Ziman's formula (on r²SCAN's electron-phonon coupling, with PBEsol's spin-orbit correction) predicts that Pd1 Pt1 Te3 (space group R-3m, no. 166) has a rise of the phonon-limited resistivity with temperature at 300 K in r2SCAN, with any correction for spin-orbit coupling of 0.346 % per K.